crystal & symmetry & system & theory & result \\
\hline
AuBe5-type ZrCu$_5$ & - & (110) surface plane & DFT (r2SCAN) & surface energy 1.9 J/m2 \\
Nb$_2$Ag$_2$Hg$_7$Pb$_5$S$_4$ & P3m1, trigonal & (0001) surface plane & DFT (PBEsol) & surface energy 0.1 J/m2 \\
Mo2SeS3 & P3m1 & - & HSE06+D3 & magnetic moment 0.0 μB/atom \\
La$_2$Cu$_3$O$_2$ & P-3m1, trigonal & - & DFT (r2SCAN) & bulk modulus 91 GPa \\